{"formula": "single Cl₂ molecule on freestanding ML h-BN with one O-substituted nanopore (central N + 3 nearest neighbors removed, 6 edge atoms replaced)", "case": "at the penetration transition state", "xc": "r²SCAN+rVV10", "remark": "within the noise", "harmonic vibrational wavenumber ν̃ of the guest, 4th highest mode, host atoms frozen [cm^-1]": 70, "harmonic vibrational wavenumber ν̃ of the guest, 5th highest mode, host atoms frozen [cm^-1]": 46, "ν_imag along the path (sheet atoms frozen) [cm^-1]": 89}
{"formula": "amorphous InGaZnO₄ (a-InGaZnO₄)", "case": "O atom (bonded to 1 Ga and 2 Zn; to 1 In, 1 Ga and 1 Zn without the defect; 1.90 Å from the defect) at interstitial H (charge -1; as a hydroxyl; nearest metals Ga at 2.4 Å, Zn at 2.6 Å, In at 2.8 Å, Ga at 3.1 Å and Zn at 3.3 Å)", "xc": "LAK on r²SCAN geometries", "remark": "such values missed their lab check; a learned potential made the glass; metals trap two of the electrons, and in HSE06 such forms are almost never as stable as charge +1; includes a lasting rearrangement of the glass", "electric quadrupole coupling constant C_Q of the O-17 nucleus [MHz]": 3.64}
{"formula": "2H-aluminum nitride", "case": "As_N defect, most favourable atomic arrangement for each defect charge", "xc": "HSE06", "remark": "the spin is unsure; not checked against measurements", "charge-state transition level (+2/+1) referenced to the VBM [eV]": 0.59, "pressure dependence of the (+2/+1) level above EV, d(ET − EV)/dP [meV/GPa]": 3, "pressure coefficient of EC − ε(+2/+1) [meV/GPa]": 41}
{"formula": "electron-attachment-induced cleavage of vapor-phase CHFClI into neutral CHClI and the atomic fluorine anion", "xc": "ωB97M-V//ωB97X-D3(BJ)", "remark": "not checked against measurements", "thermochemical reaction threshold ΔE(0 K) [eV]": 1.23}
{"formula": "NbAs", "sg": "I41md", "case": "free-standing 0.69 nm thick (100) film, 4 atomic layers, 300 K, current along [010]", "xc": "PBEsol + non-self-consistent spin-orbit coupling on rescaled r²SCAN geometries", "remark": "not checked against measurements; a slightly lower magnetic state may exist", "Sharvin conductance per width GSh/W at a Fermi-level offset of -0.2 eV [G₀/nm]": 3.70, "Sharvin conductance per width GSh/W at a Fermi-level offset of -0.1 eV [G₀/nm]": 4.42, "Sharvin conductance per width GSh/W at a Fermi-level offset of +0.1 eV [G₀/nm]": 3.07, "Sharvin conductance per width GSh/W at a Fermi-level offset of +0.2 eV [G₀/nm]": 3.11}
{"formula": "amorphous SiCN:H dielectric whose H atomic fraction is 39% (represented by Si₃₆N₂₂C₂₈H₅₄)", "case": "reaction Si-N + HBr → Si-Br + H-N of one molecule with one Si-N bond, for one typical Si–N bond of length 1.77 Å, Si bound to 3 N and 1 C, departing N bound to 3 Si, Si–N–Si angles of 118° and 122° to this bond", "xc": "r²SCAN+rVV10", "remark": "the glass is a bond-switching model; the highest of 2 saddles; rough, as the saddle's unstable mode wasn't resolved", "ΔE_ZPE at the TS (vs. free gas + empty glass) [eV]": 0.14}
{"formula": "aqueous cleavage of the Si-Si bond of SiH3-SiH3 (a cluster model of silicon) by F⁻", "case": "1 M etchant, 3 more waters treated explicitly, associative channel", "xc": "r²SCAN-D4/SMD//B3LYP-D4", "remark": "this method missed its lab check; the change with temperature is unreliable", "log10 of the pseudo-first-order Eyring rate constant per bond in s⁻¹ at 80 °C and 1 mol/L etchant": -2.2}
{"formula": "an isolated pair of neutral Zn and La atoms", "case": "lowest electronic state found, head-on collision, by centre-of-mass energy", "xc": "scalar-relativistic PBE0", "remark": "not checked against measurements", "r_min at 1000 eV [Å]": 0.650, "r_min at 3000 eV [Å]": 0.463}
{"formula": "amorphous Ga₂O₃ (a-Ga₂O₃)", "case": "Ga atom (bonded to 4 O at 1.86 to 1.90 Å), quenched, defect-free, sample ID 1", "xc": "r2SCAN", "remark": "such values missed their lab check; a learned potential made the glass", "⁷¹Ga NMR quadrupolar coupling parameter C_Q [MHz]": 14.5, "electric field gradient asymmetry parameter": 0.75}
{"formula": "polar orthorhombic (Pca21) ZrO2 with Y on 12.5% of the cation sites, Ce on 6.25% of the cation sites and compensating vacancies on 3.12% of the O sites", "case": "stress-free, one quasi-random Zr26Y4Ce2O62 cell, uniform polarization reversal through the tetragonal structure", "xc": "r²SCAN+rVV10", "remark": "this method missed its lab check; the polar phase is strongly distorted; includes an atom's hop to another site; the path passes a structure below both polar states; real films switch at far lower fields", "homogeneous-switching coercive field from the path's steepest slope, forward [MV/cm]": 6.8, "intrinsic coercive field from the maximum slope of the switching path, backward [MV/cm]": 8.6}
{"formula": "single interstitial Ga atom in a-Si₂N₂O", "case": "charge +1, Fermi level at the gap centre, ⟨lowest-energy site⟩ averaged over the simulation cells", "xc": "r²SCAN+rVV10 on r²SCAN geometries", "remark": "not checked against measurements; a learned potential made the glass; the guest binds to a flaw of the glass in some cells", "solution energy with respect to elemental bulk Ga [eV]": 0.94, "solution energy (atomic Ga reference) [eV]": -2.09}
{"formula": "a free-standing (111) film of 5 cation layers cut from polar orthorhombic (Pca21) HfO2", "case": "polar axis c, with 1 × (O replaced by N on the positive face and H⁺ added on the negative face) per 45 Å² cell", "xc": "one-shot HSE06 on r²SCAN+rVV10 orbitals and geometries", "remark": "not checked against measurements; sensitive to the arrangement of H; the k-mesh can miss a band edge", "ionization potential of the positively poled surface [eV]": 7.19, "IE of the P⁻ face [eV]": 6.81, "electron affinity of the positive polar surface [eV]": 1.72, "EA (negative polar face) [eV]": 1.35, "calculated Eg (counting any surface states) [eV]": 5.5}